Q: What does r²SCAN+SOC give for potassium rhodizonate (KC₃O₃)?
A: The energy separation of the spin-split valence bands is 0.00 meV, the k-linear spin-splitting coefficient of the valence band is 0.00 eV Å, the conduction-electron spin splitting is 0.00 meV and the spin-splitting coefficient α for conduction electrons is 0.00 eV Å.

Task: estimate the r²SCAN+SOC result for Hg1 Rb1 Sb1 Se3 (P2₁/c).
Answer: energy separation of the spin-split valence bands 0.00 meV, k-linear spin-splitting coefficient of the valence band 0.00 eV Å, conduction-electron spin splitting 0.00 meV and spin-splitting coefficient α for conduction electrons 0.00 eV Å

Q: What does r²SCAN+SOC give for Ba3 O9 Sr1 Ta2 (P6₃/mmc)?
A: The energy separation of the spin-split valence bands is 0.00 meV, the k-linear spin-splitting coefficient of the valence band is 0.00 eV Å, the conduction-electron spin splitting is 0.00 meV and the spin-splitting coefficient α for conduction electrons is 0.00 eV Å.

Q: What does r²SCAN+SOC give for Ag2 Si1 Te4 Zn1 (I4̄2m)?
A: The energy separation of the spin-split valence bands is 0.00 meV, the k-linear spin-splitting coefficient of the valence band is 0.25 eV Å, the conduction-electron spin splitting is 0.00 meV and the spin-splitting coefficient α for conduction electrons is 0.08 eV Å.

Q: What does r²SCAN+SOC give for beta-silver vanadium trioxide (Cm)?
A: The energy separation of the spin-split valence bands is 3 meV and the conduction-electron spin splitting is 2 meV.

Task: estimate the r²SCAN+SOC result for Cs3LiCe2Se6 (C2/m).
Answer: energy separation of the spin-split valence bands 0.00 meV, k-linear spin-splitting coefficient of the valence band 0.00 eV Å, conduction-electron spin splitting 0.00 meV and spin-splitting coefficient α for conduction electrons 0.00 eV Å

Task: estimate the r²SCAN+SOC result for B1 S3 Tl1 (Cc).
Answer: energy separation of the spin-split valence bands 0.00 meV and conduction-electron spin splitting 40 meV

Task: estimate the r²SCAN+SOC result for Cl6 Sr1 Tl1 Y1 (P3̄1c).
Answer: energy separation of the spin-split valence bands 0.00 meV, k-linear spin-splitting coefficient of the valence band 0.00 eV Å, conduction-electron spin splitting 0.00 meV and spin-splitting coefficient α for conduction electrons 0.00 eV Å